First-principles data

HSE06 ΔSCF on r2SCAN+rVV10 geometries run on amorphous Si3N4 with 4.3 F and 4.3 NH per nm², surface N atom (bonded to 3 Si; 2.1 Å below the surface's top heavy atom; one of 11 alike) (remark: its lab check passed, but had no case like this; one small patch, and a learned potential made the glass; the surface is metastable, as it has a lower form) finished: N 1s binding energy (referenced to the vacuum level, calibrated to one measured line) = 403.26 eV, N 1s chemical shift referenced to the substrate's own N 1s line = 0.35 eV
PBEsol ΔSCF on r2SCAN+rVV10 geometries run on α-cristobalite SiO2(101) with 4.9 single silanols per nm², N atom (in C4H11NSi; bonded to 2 C and Si; accepting an H bond from O) of the adsorbed product of the step O-SiMe2(NMe2)* + H → O-SiMe2(NMeCH2)* + H2 (earlier: SiMe2(NMe2)2 binds at O-H and loses NMe2 as HNMe2), coverage 0.61 per nm² (remark: its lab check passed, but had no case like this; the product may have lower forms) finished: E_B(N 1s) (adsorbate-free surface E_vac = 0, calibrated to one experimental line) = 404.96 eV